Calculated properties

Task: estimate the r2SCAN result for InAuY (P-62m).
Answer: dω_max/dP 3.4 cm-1/GPa, mode Grüneisen parameter γ(ω_max) 1.85, lowest Grüneisen parameter among modes from 50 cm-1 upward 1.85 and bulk modulus 93 GPa